DFT results

Crystal & Space group & System & Theory & Remark & Result \\
\hline
gaseous OsBr & - & name: osmium monobromide & PBE0-D3(BJ)//ωB97X-D3(BJ) & not checked against measurements & anion vertical detachment energy 2.23 eV \\
dissociation of adsorbed CH3NCH into adsorbed CH3N and CH on the Si-terminated Mo3Si(110) surface & - & - & RPBE//rev-vdW-DF2 & not checked against measurements & reaction energy (each species adsorbed separately) -0.20 eV \\
LaAl2Ge2 & P-3m1 & r2SCAN structure & HSE06 + Boltzmann transport with a constant mean free path & not checked against measurements & transverse orbital magnetoresistance Δρ/ρ (averaged over three axes, with field times mean free path at 100 T nm) 0.93 %; transverse orbital magnetoresistance Δρ/ρ (averaged over three axes, with field times mean free path at 1000 T nm) 35 %; longitudinal orbital magnetoresistance Δρ/ρ (averaged over three axes, with field times mean free path at 100 T nm) 0.56 %; longitudinal orbital magnetoresistance Δρ/ρ (averaged over three axes, with field times mean free path at 1000 T nm) 27 % \\
aqueous conversion of [Ti(C2O4)2(OH)2]²⁻ (distorted octahedral, singlet, ligand bound by 4 carboxyl O) to [TiO(C2O4)2(H2O)2]²⁻ (pentagonal bipyramidal, singlet, ligand bound by 4 carboxyl O) & - & balanced by liquid water; ligand, in any protonation state: oxalate & LC-ωPBE-D3(BJ)/SMD//B3LYP-D4 with no outer waters & not checked against measurements & standard Gibbs energy change at 25 °C 32.1 kJ/mol \\
Cl on O's site in amorphous Ga-Zn oxide (Ga:Zn = 1:2) & - & at an O site originally bonded to Ga at 1.89 Å, Zn at 1.96 Å, Zn at 2.01 Å, Zn at 2.02 Å & r2SCAN & a learned potential made the glass; not checked against measurements; one site in one model & reaction energy of filling the O vacancy (negative if favourable) (from ½Cl2, charge 0 when empty and +1 when filled, Fermi level at the conduction band minimum) -2.45 eV; reaction energy of filling the O vacancy (negative if favourable) (from ½Cl2, charge +2 when empty and +1 when filled, Fermi level at the conduction band minimum) -2.41 eV \\
an isolated pair of neutral He and Ca atoms & - & lowest electronic state found, relative to the separate atoms & scalar-relativistic LDA & not checked against measurements & interaction energy (2 Å apart) 0.603 eV; interaction energy (2.2 Å apart) 0.419 eV; interaction energy (2.4 Å apart) 0.299 eV; interaction energy (2.6 Å apart) 0.208 eV; interaction energy (2.8 Å apart) 0.139 eV; interaction energy (3 Å apart) 0.088 eV \\
a free-standing (0001) film of 4 cation layers cut from hexagonal (P-3m1) La2O3 & - & indexed on a 3.9 × 3.9 × 6.1 Å cell, in-plane lattice relaxed, with areas as cut, bare & r²SCAN+rVV10 & this method missed its lab check & change from the bulk in the spacing between cation layers 1 and 2 (counted from the surface, mean of both faces) 2.9 %; change from the bulk in the spacing between cation layers 2 and 3 (counted from the surface, mean of both faces) 2.3 % \\
F dopant at the coincident-lattice interphase boundary between Rh(111) and body-centred cubic Ta(110) & - & ground-state site, 1 solute atom / 0.75 nm², 6:5 surface-cell match, in-plane rotation 19.5°, strain in Ta -0.4% and -2.4% & r2SCAN & an idealized interface, with no sites tried inside the Ta & shortest F-Ta distance from the solute 2.06 Å; Bader charge of the F solute -0.87 e; Voronoi volume of the F solute 12.0 Å³ \\
pristine TiN(100) & - & ordered monolayer of the thiol C12H26S (R-SH → RS* + ½ H2, R = dodecyl) & rev-vdW-DF2 & not checked against measurements; a small difference, which magnifies errors & reaction energy per added molecule (on going from 3.20 to 3.74 per nm², negative if favourable) -1.8 eV; reaction energy per added molecule (on going from 3.74 to 4.48 per nm², negative if favourable) -2.6 eV \\
gaseous ZrF4(NH3) & - & - & PBE0-D3(BJ) & - & Zr-F distance (centre to ligand) 1.915 Å; Zr-N distance (centre to ligand) 2.458 Å; intrinsic atomic orbital charge on the central Zr 1.93 e; Bader charge on the central Zr 2.79 e \\
Ta in place of Ga at the 180° domain wall on (10-10) in wurtzite GaN & - & the zigzag inversion boundary IDB*, charge +2, one defect per 99 Å² of wall, wall moving held flat & LDA on r²SCAN+rVV10 geometries & not checked against measurements; uncorrected for its images' field, which can attract the wall & barrier for the wall to step through the defect (easier direction) 2.682 eV; barrier for the wall to step through the defect (harder direction) 2.875 eV; highest overall climb for the wall to pass the defect (easier direction) 3.662 eV; highest overall climb for the wall to pass the defect (harder direction) 3.712 eV \\
InGaZnO4 & P2/m & vacancy of Ga next to interstitial H, Ga and Zn ordered in rows, charge -1, spin 1/2, about C1 symmetry, nucleus: Ga with 5 O at 1.89 to 2.15 Å, 3.86 Å from the atom with the most spin & DD-PBE0 on HSE06 geometries & this charge is never the stable one; the isotropic part lacks core polarization & isotropic ⁶⁹Ga hyperfine coupling a -12.5 MHz; axial ⁶⁹Ga hyperfine coupling b (A∥ = a + 2b) 1.53 MHz \\
wurtzite AlN doped with 41.7% In on the cation sites & - & zero external stress, single Al28In20N48 SQS cell, lowest-lying free (unconstrained) switching path found, 48-f.u. cell & LDA & not checked against measurements & switching barrier 96.8 meV per formula unit \\
aminated monoclinic HfO2(001), with 3.8 bridging NH2 and 3.8 bridging OH per nm² & - & C atom (in C5H7O2; bonded to O and 2 C; one of 2 alike) of reacted acetylacetone (enol) (split into C5H7O2 (on Hf) and H (on N)), coverage 0.95 per nm² & r²SCAN on r²SCAN+rVV10 geometries & the surface is metastable, as it has a lower form; other products may be lower; less sure, as electrons probably drifted into a level that the hole pulls down & Bader charge of C (with the core hole, counting its charge) -0.46 e; adsorbate's gain of Bader electrons with the core hole (which overstates the charge transfer) 0.26 \\
Ir_i in amorphous HfO2 & - & charge state 0, averaged over the lowest-energy site in each cell & r²SCAN+rVV10 on r²SCAN geometries & not checked against measurements; a learned potential made the glass; the glass settled further in some cells & solution energy (against bulk Ir) 3.44 eV; solution energy (against a free Ir atom) -4.14 eV \\
the aqueous cleavage of the Sb-O bond of Sb(OH)2-OSb(OH)2 (a cluster model of the native oxide of a III-V compound of Sb) by OH⁻ & - & 3 further explicit waters, etchant at 1 mol/L, an alternative to the lowest path found, associative path & PBE0-D3(BJ)/SMD//B3LYP-D4 & this method missed its lab check & Gibbs energy barrier at 25 °C (largest rise from the reactants or any minimum reached first) 25.9 kJ/mol \\
amorphous In-Ga-Zn oxide (In:Ga:Zn = 2:1:1) & - & Zn atom (bonded to 4 O; to 5 O without the defect; 2.21 Å from the defect) at an O vacancy holding two H (charge 0; as two H on metals; the missing O was bonded to 1 In, 1 Ga and 2 Zn; nearest metals In at 1.9 Å, Ga at 2.0 Å, Zn at 2.1 Å, Zn at 2.2 Å and Zn at 3.6 Å) & r2SCAN & not checked against measurements; a learned potential made the glass; with the core hole its sign may differ & initial-state Zn 1s binding-energy shift (relative to its element's mean in the defect-free film) 0.23 eV; initial-state Zn 1s binding-energy shift (relative to the same atom without the defect) 0.52 eV \\
the reaction SiFI* → SiI* + F* on Si-terminated TaSi2(10-12) & - & - & RPBE//rev-vdW-DF2 & the surface itself rearranges & activation barrier from the adsorbed reactant 0.35 eV \\
gaseous TaO(OMe)3 & - & name: trimethoxooxotantalum & ωB97M-V//ωB97X-D3(BJ) & the ion is at best metastable & Ta 5d share of the extra electron's orbital in the relaxed anion 51 %; Ta 6s share of the extra electron's orbital in the relaxed anion 26 %; O 2p share of the extra electron's orbital in the relaxed anion 14 %; share of the extra electron's orbital in the relaxed anion that lies outside the free atoms' occupied shells 6 %; root-mean-square radius of the extra electron's orbital in the relaxed anion 1.8 Å \\
H_O (one H on an O site) in amorphous In-Ga-Zn oxide with In:Ga:Zn = 4:1:1 & - & charge 0, with H bonded to Zn at 1.75 Å, Ga at 1.80 Å, In at 2.40 Å, and 2.52 Å from the nearest O & r2SCAN & a learned potential made the glass & Bader charge of H -0.52 e \\
an O vacancy with added N near the interface of amorphous Al2O3 on amorphous SiO2 & - & 0.6 Å into the amorphous Al2O3 from interface 1 & HSE06 & one site in one model; an unsure charge correction; not checked against measurements & binding energy (positive if bound) relative to a free N atom (charge +1 before and after) 4.48 eV \\
a-InGaZnO (In:Ga:Zn = 1:1:2) & - & In atom (bonded to 6 O at 2.06 to 2.49 Å), defect-free, melt-quenched sample 2 & HSE06 on r²SCAN geometries & such values missed their lab check, which had only other elements; a learned potential made the glass & quadrupole coupling C_Q of ¹¹⁵In 411 MHz \\
Al2O3 on In0.5Ga0.5As(110) & - & model's 2 As atoms bonded to two Ga, one H and one In in the In0.5Ga0.5As in a stack & PBEsol on HSE06 geometries & atoms' shifts narrowly missed their lab check; one small model of the interface; the alloy is an ordered stand-in & mean initial-state As 3d binding-energy shift (relative to the mean line inside the In0.5Ga0.5As) 0.18 eV; lowest initial-state As 3d binding-energy shift (relative to the mean line inside the In0.5Ga0.5As) 0.16 eV; highest initial-state As 3d binding-energy shift (relative to the mean line inside the In0.5Ga0.5As) 0.19 eV \\
LuAuGe & P6_3mc & r2SCAN-relaxed structure & HSE06 + Boltzmann transport with a constant mean free path & the same calculation in r2SCAN missed its lab check; the mean Hall coefficient's sign depends on the scattering that is assumed & ordinary weak-field Hall coefficient at 295 K (negative if electron-like) (field along a) -80.2 ×10⁻¹⁰ m³/C; ordinary weak-field Hall coefficient at 295 K (negative if electron-like) (field along c) 12.9 ×10⁻¹⁰ m³/C; ordinary weak-field Hall coefficient at 295 K (negative if electron-like) (averaged over directions) -49.1 ×10⁻¹⁰ m³/C \\